Simulation summary

crystal & system & method & remark & result \\
\hline
slab of Si(111) whose top-layer atoms are each capped with one H & etch step (*Si)Si(OH)3 + H2O(g) + H2O(g) → *SiH + H2O(g) + Si(OH)4(g) (H2O breaking the last Si-Si back bond, with a second H2O as the proton's relay; once the site has reacted with 2 H2O), lateral cell size: 1.15 nm² & r²SCAN+rVV10 & may include the relief of strain in an etched pit & change in the cell's outward dipole (after the step, with any gaseous product gone, from the surface before the step) -0.15 e Å \\
a-SiO$_2$ slab carrying 1.4 free OH per nm² of surface & etch step (*O)3Si(OH) + HF(g) → (*O)2SiF(OH) + *OH (HF breaking the Si-O back bond, with a neighbouring group of the surface as the proton's relay), Si center with Si-O distances of 1.62, 1.64, 1.64 and 1.66 Å before reaction, 1.64 Å bond cleaved, 1.45 nm² simulation cell & r²SCAN+rVV10 & one patch of a glass that a learned potential made; one site of one small amorphous model; other bonds change too; the product has a lower form; the surface is metastable, as it has a lower form & change in the cell's outward dipole (with the products adsorbed, from the surface before the step) 0.00 e Å \\
Ge(100)-2×1 with the dangling bond of every dimer atom saturated by one H & etch step (*Ge)2(*GeH)GeH + HF(g) → (*Ge)(*GeH)GeHF + *GeH (HF breaking the Ge-Ge back bond), lateral cell size: 1.28 nm² & r²SCAN+rVV10 & - & change in the cell's outward dipole (at the transition state, from the surface before the step) -0.08 e Å; Hirshfeld charge of the reacting F atom (at the transition state) -0.14 e; Hirshfeld charge of the reacting H atom (at the transition state) 0.05 e; change in the cell's outward dipole (with the products adsorbed, from the surface before the step) -0.18 e Å \\
β-Si3N4(0001) with 6.0 OH and 6.0 NH per nm² & etch step (*N)2(*NH)SiF + HF(g) + HF(g) → (*N)2SiF2···*NH2 + HF(g) (HF adding across the Si-N back bond (to *NH), with a second HF as the proton's relay), 1.50 nm² cell & r²SCAN+rVV10 & the surface is metastable, as it has a lower form & change in the cell's outward dipole (after the step, with any gaseous product gone, from the surface before the step) 0.31 e Å \\